Relaxed structures from a DFT study of an ordered alloy with Sb on 1 of 8 As sites in GaAs (F-43m); neutral Ga8As7Sb cell of symmetry F-43m, in tension along [111]

They can include metastable forms, forms that only their symmetry keeps from distorting, and reference structures, such as a clean host or a free molecule. Many lattices were held, and may come from another functional.

The crystal with its guest (Ga8As7Sb), relaxed in r2SCAN with its tensile strain held at 1% and its other strains free:
{"group": "R3m", "cell": {"a": 8.091, "c": 20.052}, "sites": [["As", "3a", 0, 0, 0.3753], ["As", "9b", 0.0002, 0.5001, 0.8752], ["As", "9b", 0.1667, 0.3334, 0.7086], ["Ga", "3a", 0, 0, 0.0042], ["Ga", "3a", 0, 0, 0.4996], ["Ga", "9b", 0.0008, 0.5004, 0.9999], ["Ga", "9b", 0.1726, 0.3453, 0.8315], ["Sb", "3a", 0, 0, 0.8753]]}

The crystal with its guest (Ga8As7Sb), relaxed in r2SCAN with its tensile strain held at 2.5% and its other strains free:
{"group": "R3m", "cell": {"a": 8.072, "c": 20.349}, "sites": [["As", "3a", 0, 0, 0.3756], ["As", "9b", 0.0001, 0.5, 0.3756], ["As", "9b", 0.0004, 0.5002, 0.8753], ["Ga", "3a", 0, 0, 0.004], ["Ga", "3a", 0, 0, 0.4994], ["Ga", "9b", 0.001, 0.5005, 0.9996], ["Ga", "9b", 0.1725, 0.3449, 0.8312], ["Sb", "3a", 0, 0, 0.876]]}

The crystal with its guest (Ga8As7Sb), relaxed in r2SCAN with its tensile strain held at 5% and its other strains free:
{"group": "R3m", "cell": {"a": 8.048, "c": 20.846}, "sites": [["As", "3a", 0, 0, 0.624], ["As", "9b", 0.1668, 0.3336, 0.9573], ["As", "9b", 0.1671, 0.3341, 0.4578], ["Ga", "3a", 0, 0, 0.5007], ["Ga", "3a", 0, 0, 0.9963], ["Ga", "9b", 0.0109, 0.5055, 0.5026], ["Ga", "9b", 0.1673, 0.3346, 0.3341], ["Sb", "3a", 0, 0, 0.1232]]}

The crystal with its guest (Ga8As7Sb), relaxed in r2SCAN with its tensile strain held at 7.5% and its other strains free:
{"group": "R3m", "cell": {"a": 8.024, "c": 21.342}, "sites": [["As", "3a", 0, 0, 0.6239], ["As", "9b", 0.1668, 0.3337, 0.957], ["As", "9b", 0.1671, 0.3342, 0.4578], ["Ga", "3a", 0, 0, 0.5008], ["Ga", "3a", 0, 0, 0.9967], ["Ga", "9b", 0.011, 0.5055, 0.5029], ["Ga", "9b", 0.1673, 0.3346, 0.3342], ["Sb", "3a", 0, 0, 0.1227]]}

The crystal with its guest (Ga8As7Sb), relaxed in r2SCAN with its tensile strain held at 10% and its other strains free:
{"group": "R3m", "cell": {"a": 8.009, "c": 21.838}, "sites": [["As", "3a", 0, 0, 0.6237], ["As", "9b", 0.1669, 0.3337, 0.9571], ["As", "9b", 0.1673, 0.3345, 0.458], ["Ga", "3a", 0, 0, 0.5005], ["Ga", "3a", 0, 0, 0.9969], ["Ga", "9b", 0.0108, 0.5054, 0.5032], ["Ga", "9b", 0.1673, 0.3347, 0.3339], ["Sb", "3a", 0, 0, 0.1223]]}

The crystal with its guest (Ga8As7Sb), relaxed in r2SCAN with its tensile strain held at 12.5% and its other strains free:
{"group": "R3m", "cell": {"a": 7.998, "c": 22.335}, "sites": [["As", "3a", 0, 0, 0.6242], ["As", "9b", 0.1667, 0.3334, 0.9572], ["As", "9b", 0.1674, 0.3348, 0.4585], ["Ga", "3a", 0, 0, 0.5001], ["Ga", "3a", 0, 0, 0.9972], ["Ga", "9b", 0.0108, 0.5054, 0.5031], ["Ga", "9b", 0.1673, 0.3345, 0.3332], ["Sb", "3a", 0, 0, 0.1223]]}

The crystal with its guest (Ga8As7Sb), relaxed in r2SCAN with its tensile strain held at 17.5% and its other strains free:
{"group": "R3m", "cell": {"a": 7.995, "c": 23.327}, "sites": [["As", "3a", 0, 0, 0.3744], ["As", "9b", 0.0017, 0.5009, 0.872], ["As", "9b", 0.1673, 0.3347, 0.7086], ["Ga", "3a", 0, 0, 0.0017], ["Ga", "3a", 0, 0, 0.5017], ["Ga", "9b", 0.0003, 0.5002, 0.0034], ["Ga", "9b", 0.1724, 0.3447, 0.8311], ["Sb", "3a", 0, 0, 0.8768]]}

The crystal with its guest (Ga8As7Sb), relaxed in r2SCAN with its tensile strain held at 16.25% and its other strains free:
{"group": "R3m", "cell": {"a": 7.994, "c": 23.079}, "sites": [["As", "3a", 0, 0, 0.6253], ["As", "9b", 0.0006, 0.5003, 0.6244], ["As", "9b", 0.1676, 0.3351, 0.4604], ["Ga", "3a", 0, 0, 0.499], ["Ga", "3a", 0, 0, 0.9975], ["Ga", "9b", 0.0109, 0.5054, 0.5026], ["Ga", "9b", 0.1669, 0.3338, 0.3312], ["Sb", "3a", 0, 0, 0.1224]]}

The crystal with its guest (Ga8As7Sb), relaxed in r2SCAN with its tensile strain held at 15% and its other strains free:
{"group": "R3m", "cell": {"a": 7.994, "c": 22.831}, "sites": [["As", "3a", 0, 0, 0.6247], ["As", "9b", 0.0003, 0.5002, 0.6242], ["As", "9b", 0.1675, 0.335, 0.4597], ["Ga", "3a", 0, 0, 0.4993], ["Ga", "3a", 0, 0, 0.9975], ["Ga", "9b", 0.0109, 0.5054, 0.5028], ["Ga", "9b", 0.1671, 0.3342, 0.332], ["Sb", "3a", 0, 0, 0.1224]]}

The crystal with its guest (Ga8As7Sb), relaxed in PBEsol with its tensile strain held at 1% and its other strains free:
{"group": "R3m", "cell": {"a": 8.075, "c": 20.016}, "sites": [["As", "3a", 0, 0, 0.6248], ["As", "9b", 0.1667, 0.3334, 0.4581], ["As", "9b", 0.1667, 0.3335, 0.9581], ["Ga", "3a", 0, 0, 0.5005], ["Ga", "3a", 0, 0, 0.9956], ["Ga", "9b", 0.012, 0.506, 0.5018], ["Ga", "9b", 0.1671, 0.3341, 0.3335], ["Sb", "3a", 0, 0, 0.1245]]}

The crystal with its guest (Ga8As7Sb), relaxed in PBEsol with its tensile strain held at 2.5% and its other strains free:
{"group": "R3m", "cell": {"a": 8.056, "c": 20.313}, "sites": [["As", "3a", 0, 0, 0.6244], ["As", "9b", 0.1668, 0.3335, 0.458], ["As", "9b", 0.1668, 0.3337, 0.9577], ["Ga", "3a", 0, 0, 0.5008], ["Ga", "3a", 0, 0, 0.9958], ["Ga", "9b", 0.0116, 0.5058, 0.5022], ["Ga", "9b", 0.1671, 0.3343, 0.3339], ["Sb", "3a", 0, 0, 0.1238]]}

The crystal with its guest (Ga8As7Sb), relaxed in PBEsol with its tensile strain held at 5% and its other strains free:
{"group": "R3m", "cell": {"a": 8.027, "c": 20.809}, "sites": [["As", "3a", 0, 0, 0.6239], ["As", "9b", 0.167, 0.3339, 0.9573], ["As", "9b", 0.167, 0.3339, 0.4577], ["Ga", "3a", 0, 0, 0.5009], ["Ga", "3a", 0, 0, 0.9961], ["Ga", "9b", 0.0109, 0.5054, 0.5027], ["Ga", "9b", 0.1673, 0.3345, 0.3343], ["Sb", "3a", 0, 0, 0.1229]]}

The crystal with its guest (Ga8As7Sb), relaxed in PBEsol with its tensile strain held at 7.5% and its other strains free:
{"group": "R3m", "cell": {"a": 8.003, "c": 21.304}, "sites": [["As", "3a", 0, 0, 0.3764], ["As", "9b", 0.0008, 0.5004, 0.3764], ["As", "9b", 0.0009, 0.5004, 0.8757], ["Ga", "3a", 0, 0, 0.0035], ["Ga", "3a", 0, 0, 0.499], ["Ga", "9b", 0.0014, 0.5007, 0.9988], ["Ga", "9b", 0.172, 0.344, 0.8302], ["Sb", "3a", 0, 0, 0.8777]]}

The crystal with its guest (Ga8As7Sb), relaxed in PBEsol with its tensile strain held at 10% and its other strains free:
{"group": "R3m", "cell": {"a": 7.984, "c": 21.8}, "sites": [["As", "3a", 0, 0, 0.3765], ["As", "9b", 0.0008, 0.5004, 0.3765], ["As", "9b", 0.0011, 0.5005, 0.8756], ["Ga", "3a", 0, 0, 0.0032], ["Ga", "3a", 0, 0, 0.4992], ["Ga", "9b", 0.0015, 0.5008, 0.999], ["Ga", "9b", 0.172, 0.344, 0.8299], ["Sb", "3a", 0, 0, 0.8782]]}

The crystal with its guest (Ga8As7Sb), relaxed in PBEsol with its tensile strain held at 12.5% and its other strains free:
{"group": "R3m", "cell": {"a": 7.969, "c": 22.295}, "sites": [["As", "3a", 0, 0, 0.6237], ["As", "9b", 0.167, 0.334, 0.9569], ["As", "9b", 0.1673, 0.3346, 0.4581], ["Ga", "3a", 0, 0, 0.5006], ["Ga", "3a", 0, 0, 0.997], ["Ga", "9b", 0.0107, 0.5054, 0.5036], ["Ga", "9b", 0.1674, 0.3348, 0.3338], ["Sb", "3a", 0, 0, 0.1216]]}

The crystal with its guest (Ga8As7Sb), relaxed in PBEsol with its tensile strain held at 17.5% and its other strains free:
{"group": "R3m", "cell": {"a": 7.961, "c": 23.286}, "sites": [["As", "3a", 0, 0, 0.3756], ["As", "9b", 0.0019, 0.501, 0.873], ["As", "9b", 0.167, 0.334, 0.7092], ["Ga", "3a", 0, 0, 0.002], ["Ga", "3a", 0, 0, 0.501], ["Ga", "9b", 0.0009, 0.5004, 0.0023], ["Ga", "9b", 0.1722, 0.3445, 0.8301], ["Sb", "3a", 0, 0, 0.8776]]}

The crystal with its guest (Ga8As7Sb), relaxed in PBEsol with its tensile strain held at 20% and its other strains free:
{"group": "R3m", "cell": {"a": 7.973, "c": 23.782}, "sites": [["As", "3a", 0, 0, 0.6228], ["As", "9b", 0.0022, 0.5011, 0.1325], ["As", "9b", 0.0085, 0.5043, 0.6229], ["Ga", "3a", 0, 0, 0.0026], ["Ga", "3a", 0, 0, 0.5052], ["Ga", "9b", 0.0037, 0.5018, 0.9892], ["Ga", "9b", 0.0144, 0.5072, 0.5039], ["Sb", "3a", 0, 0, 0.1242]]}

The crystal with its guest (Ga8As7Sb), relaxed in PBEsol with its tensile strain held at 15% and its other strains free:
{"group": "R3m", "cell": {"a": 7.962, "c": 22.791}, "sites": [["As", "3a", 0, 0, 0.624], ["As", "9b", 0.1668, 0.3336, 0.957], ["As", "9b", 0.1674, 0.3349, 0.459], ["Ga", "3a", 0, 0, 0.5001], ["Ga", "3a", 0, 0, 0.9973], ["Ga", "9b", 0.0108, 0.5054, 0.5035], ["Ga", "9b", 0.1673, 0.3345, 0.3327], ["Sb", "3a", 0, 0, 0.1218]]}

The crystal with its guest (Ga8As7Sb), relaxed in RPBE with its tensile strain held at 1% and its other strains free:
{"group": "R3m", "cell": {"a": 8.287, "c": 20.534}, "sites": [["As", "3a", 0, 0, 0.6248], ["As", "9b", 0.0002, 0.5001, 0.6247], ["As", "9b", 0.1669, 0.3337, 0.4583], ["Ga", "3a", 0, 0, 0.5005], ["Ga", "3a", 0, 0, 0.9958], ["Ga", "9b", 0.0116, 0.5058, 0.5017], ["Ga", "9b", 0.1671, 0.3342, 0.3334], ["Sb", "3a", 0, 0, 0.1246]]}

The crystal with its guest (Ga8As7Sb), relaxed in RPBE with its tensile strain held at 2.5% and its other strains free:
{"group": "R3m", "cell": {"a": 8.271, "c": 20.839}, "sites": [["As", "3a", 0, 0, 0.6245], ["As", "9b", 0.0001, 0.5001, 0.6244], ["As", "9b", 0.167, 0.3339, 0.4581], ["Ga", "3a", 0, 0, 0.5006], ["Ga", "3a", 0, 0, 0.996], ["Ga", "9b", 0.0112, 0.5056, 0.5021], ["Ga", "9b", 0.1672, 0.3344, 0.3337], ["Sb", "3a", 0, 0, 0.124]]}

The crystal with its guest (Ga8As7Sb), relaxed in RPBE with its tensile strain held at 5% and its other strains free:
{"group": "R3m", "cell": {"a": 8.246, "c": 21.348}, "sites": [["As", "3a", 0, 0, 0.6242], ["As", "9b", 0.1667, 0.3334, 0.9574], ["As", "9b", 0.1671, 0.3342, 0.458], ["Ga", "3a", 0, 0, 0.5007], ["Ga", "3a", 0, 0, 0.9963], ["Ga", "9b", 0.0109, 0.5054, 0.5025], ["Ga", "9b", 0.1673, 0.3346, 0.334], ["Sb", "3a", 0, 0, 0.1233]]}

The crystal with its guest (Ga8As7Sb), relaxed in RPBE with its tensile strain held at 7.5% and its other strains free:
{"group": "R3m", "cell": {"a": 8.227, "c": 21.856}, "sites": [["As", "3a", 0, 0, 0.3759], ["As", "9b", 0.0002, 0.5001, 0.3761], ["As", "9b", 0.001, 0.5005, 0.8753], ["Ga", "3a", 0, 0, 0.0034], ["Ga", "3a", 0, 0, 0.4994], ["Ga", "9b", 0.0014, 0.5007, 0.9993], ["Ga", "9b", 0.172, 0.344, 0.8306], ["Sb", "3a", 0, 0, 0.8772]]}

The crystal with its guest (Ga8As7Sb), relaxed in RPBE with its tensile strain held at 10% and its other strains free:
{"group": "R3m", "cell": {"a": 8.212, "c": 22.364}, "sites": [["As", "3a", 0, 0, 0.3759], ["As", "9b", 0.0001, 0.5, 0.3761], ["As", "9b", 0.0012, 0.5006, 0.875], ["Ga", "3a", 0, 0, 0.0031], ["Ga", "3a", 0, 0, 0.4997], ["Ga", "9b", 0.0014, 0.5007, 0.9997], ["Ga", "9b", 0.1721, 0.3441, 0.8305], ["Sb", "3a", 0, 0, 0.8773]]}

The crystal with its guest (Ga8As7Sb), relaxed in RPBE with its tensile strain held at 12.5% and its other strains free:
{"group": "R3m", "cell": {"a": 8.204, "c": 22.872}, "sites": [["As", "3a", 0, 0, 0.6245], ["As", "9b", 0.0003, 0.5002, 0.6242], ["As", "9b", 0.1674, 0.3348, 0.459], ["Ga", "3a", 0, 0, 0.4997], ["Ga", "3a", 0, 0, 0.9974], ["Ga", "9b", 0.0112, 0.5056, 0.5027], ["Ga", "9b", 0.1673, 0.3346, 0.3327], ["Sb", "3a", 0, 0, 0.1228]]}

The crystal with its guest (Ga8As7Sb), relaxed in RPBE with its tensile strain held at 15% and its other strains free:
{"group": "R3m", "cell": {"a": 8.202, "c": 23.381}, "sites": [["As", "3a", 0, 0, 0.3749], ["As", "9b", 0.0017, 0.5008, 0.8731], ["As", "9b", 0.1672, 0.3344, 0.7087], ["Ga", "3a", 0, 0, 0.002], ["Ga", "3a", 0, 0, 0.5011], ["Ga", "9b", 0.0007, 0.5004, 0.0023], ["Ga", "9b", 0.1725, 0.3449, 0.831], ["Sb", "3a", 0, 0, 0.8766]]}

The crystal with its guest (Ga8As7Sb), relaxed in RPBE with its tensile strain held at 17.5% and its other strains free:
{"group": "R3m", "cell": {"a": 8.204, "c": 23.889}, "sites": [["As", "3a", 0, 0, 0.6246], ["As", "9b", 0.0005, 0.5003, 0.1303], ["As", "9b", 0.0058, 0.5029, 0.6246], ["Ga", "3a", 0, 0, 0.0018], ["Ga", "3a", 0, 0, 0.5019], ["Ga", "9b", 0.0023, 0.5011, 0.9922], ["Ga", "9b", 0.0142, 0.5071, 0.5018], ["Sb", "3a", 0, 0, 0.1247]]}

The crystal with its guest (Ga8As7Sb), relaxed in RPBE with its tensile strain held at 16.25% and its other strains free:
{"group": "R3m", "cell": {"a": 8.202, "c": 23.635}, "sites": [["As", "3a", 0, 0, 0.6258], ["As", "9b", 0.0016, 0.5008, 0.625], ["As", "9b", 0.1674, 0.3348, 0.4612], ["Ga", "3a", 0, 0, 0.4987], ["Ga", "3a", 0, 0, 0.9983], ["Ga", "9b", 0.0119, 0.506, 0.502], ["Ga", "9b", 0.1667, 0.3334, 0.3298], ["Sb", "3a", 0, 0, 0.1235]]}

The crystal with its guest (Ga8As7Sb), relaxed in RPBE with its tensile strain held at 13.78% and its other strains free:
{"group": "R3m", "cell": {"a": 8.2, "c": 23.133}, "sites": [["As", "3a", 0, 0, 0.3753], ["As", "9b", 0.0015, 0.5007, 0.8737], ["As", "9b", 0.167, 0.334, 0.709], ["Ga", "3a", 0, 0, 0.0023], ["Ga", "3a", 0, 0, 0.5005], ["Ga", "9b", 0.0009, 0.5004, 0.0016], ["Ga", "9b", 0.1724, 0.3448, 0.8308], ["Sb", "3a", 0, 0, 0.8769]]}
